{"compound": "TiMg2O3", "space_group": "P6_3/mmc", "method": "r2SCAN", "shear elastic modulus [GPa]": 158, "Young's modulus (Y) [GPa]": 373}
{"compound": "type-B CoSi2/Si interface with 1/3 ML B in plane 1 and a doping concentration of 1.5 × 10²⁰ cm⁻³", "method": "Our DFT code (PBE)", "work of separation (WoS) [J/m²]": 2.65, "depth of the electron chemical potential in the slab's own bands [eV]": 0.0018, "log10 of the n-type specific contact resistance [Ω cm²]": -8.04, "log10 of the p-type specific contact resistivity [Ω cm²]": -8.92}
{"compound": "GaCl", "space_group": "Cmcm", "method": "r²SCAN+rVV10", "mass density [g/cm^3]": 3.69, "cohesive energy per atom [eV/atom]": 2.96}
{"compound": "USrO4", "space_group": "R-3m", "method": "r²SCAN+rVV10", "atomic volume [A^3/atom]": 13.6}
{"compound": "Al3AsSe3", "space_group": "Cm", "method": "HSE06+D3", "remark": "without LO-TO splitting", "highest optical phonon frequency at Γ [1/cm]": 450}
{"compound": "(0001) Al9Ni4Ca2Si5 surface", "space_group": "P-3m1", "system": "another cut, no spin", "method": "r2SCAN", "E_surf [J/m²]": 1.29}
{"compound": "BaNa4O3", "space_group": "R3", "method": "r2SCAN", "total magnetic moment per atom [Bohr magnetons per atom]": 0.00}
{"compound": "Ga3RuSc", "space_group": "Pm-3m", "system": "hydrogen interstitial", "method": "r2SCAN", "binding energy of a single interstitial H atom [eV]": -0.50, "effective volume of one added hydrogen atom [Å^3]": 3.5, "Δμ_tot of the cell upon incorporation of a single H atom [μ_B]": 0.00}
{"compound": "InPtBa", "space_group": "P4/nmm", "method": "PET-MAD, harmonic (on a structure that the potential relaxed and DFT didn't)", "frequency of the softest zone-centre optic mode with a machine-learning interatomic potential (negative when imaginary) [1/cm]": 62, "highest zone-centre mode wavenumber from an ML force field neglecting LO/TO splitting [1/cm]": 153, "lowest phonon frequency at cell-doubling wavevectors from a machine-learning potential (negative if imaginary) [1/cm]": 26, "MLIP minimum phonon frequency ω_min (negative if imaginary, otherwise 0) [1/cm]": 0, "highest phonon frequency from a machine-learned interatomic potential [1/cm]": 161, "average phonon frequency from a machine-learning interatomic potential [1/cm]": 91}
{"compound": "AuLaO2", "space_group": "R-3m", "method": "r2SCAN", "mass density [g/cm^3]": 7.88, "energy above the convex hull of competing phases [meV per atom]": 60, "cohesive energy per atom [eV/atom]": 5.61}
{"compound": "SiO2: α-quartz with 2 C and 1 N added, and 2 O removed, in charge state +1, structure 923f37", "method": "Our DFT code (PBEsol)", "net change in energy since the start [eV]": 0.69}
{"compound": "(103) Al2Ir2Sr surface", "space_group": "P4/nmm", "method": "r2SCAN", "E_surf [J/m²]": 1.42}
{"compound": "H2N–Si–Si(O)–OCH3 dimers at −0.5% strain", "method": "PBE", "destabilisation due to strain and steric congestion [eV per dimer]": 0.94, "ionization potential (IP) [eV]": 3.72}
{"compound": "Ga2SeS2", "space_group": "Imm2", "method": "r²SCAN+rVV10", "mass density [g/cm^3]": 4.19, "energy above the convex hull of competing phases [meV per atom]": 12, "cohesive energy per atom [eV/atom]": 3.75}
{"compound": "Be-doped (10^17.18 cm⁻³) GaP alloyed with 26% GaAs and grown at 900 °C with an anion share of 0.15", "method": "Our DFT code (r²SCAN)", "remark": "in holes, at the solubility limit", "log10 doping limit (cm⁻³)": 19.86}
{"compound": "InSbO4", "space_group": "P21/c", "method": "r²SCAN+rVV10", "mass density [g/cm^3]": 6.86, "cohesive energy per atom [eV/atom]": 4.60, "experiment": "InSbO4 (monoclinic): density 6.89 g/cm³"}
{"compound": "Pr2La2O4Se3", "space_group": "Amm2", "method": "HSE06", "atomic volume [A^3/atom]": 20.8}
{"compound": "Hg3PCl3", "space_group": "P-3m1", "method": "HSE06", "computed E_g (direct) [eV]": 2.60}
{"compound": "Th5Ge2S3", "space_group": "I4/mmm", "method": "PBE", "computed E_gap [eV]": 0.00}
{"compound": "600 °C-annealed ZnSe with a ZnS content of 38% and nitrogen doping of 10^15.6 cm⁻³ (growth conditions: 600 °C, anion share 0.31, 10^0 bar hydrogen)", "method": "HSE (33% exact exchange) defect energies in mass action", "remark": "hydrogen from H2 or its compound with the anion, whichever gives it the lower chemical potential", "log₁₀(p/cm⁻³)": 15.55}
{"compound": "AlRb2BO4", "space_group": "F-43m", "method": "r2SCAN", "computed E_gap [eV]": 5.58}
{"compound": "KVO2(OH)2", "space_group": "Fdd2", "method": "r2SCAN", "energy gain on self-trapping of an excess electron [eV]": 1.40, "electron polaron level below the CBM [eV]": 3.49, "energy level below the CBM of an electron self-trapped on V [eV]": 3.49}
{"compound": "CaSi2", "space_group": "I41/amd", "method": "r2SCAN", "ΔE_f [eV/atom]": -0.41, "experiment": "CaSi2 (R-3m): formation enthalpy -151 kJ/mol"}
{"compound": "(010) Au3Ca2Ba surface", "space_group": "Cmcm", "method": "PBE", "E_vac − E_F [eV]": 2.19}
{"compound": "Pt3B", "space_group": "P-31m", "method": "r2SCAN", "total magnetic moment per atom [Bohr magnetons per atom]": 0.00}
{"compound": "AlRu2La2", "space_group": "Cmce", "method": "r2SCAN", "atomic volume [A^3/atom]": 22.1}
{"compound": "CuNi4Y", "space_group": "P6_3/mmc", "method": "r2SCAN", "atomic volume [A^3/atom]": 13.4}
{"compound": "WS2: monolayer WS2 with 4 O added and 1 S removed, structure 516f86", "method": "Our DFT code (PBEsol)", "net change in energy since the start [eV]": -4.90}
{"compound": "NbN on 1.4 nm HfO2 and 0.8 nm SiO2, oxygen plane with 3 N, contact plane with 4 Ti, second plane with 4 C", "method": "Our DFT code (r²SCAN)", "V_GS(th) [V]": -0.262, "EWF [eV]": 3.94}
{"compound": "PtSbS", "space_group": "P213", "method": "r²SCAN+rVV10", "atomic volume [A^3/atom]": 20.0}
{"compound": "SnSe doped to 10^20.1 cm⁻³ with potassium, grown at 400 °C in 10^−2.5 bar of hydrogen with the anion chemical potential a fraction 1 of the way from the anion-poor to the anion-rich limit, and subsequently annealed at 275 °C", "method": "VASP (PBEsol)", "log₁₀(p/cm⁻³)": 20.14, "log10 of the compensating charge density in cm⁻³": 13.12}
{"compound": "C: diamond with 4 H added, in charge state −1, structure dbb8d9", "method": "Our DFT code (PBEsol)", "net change in energy since the start [eV]": 0.41}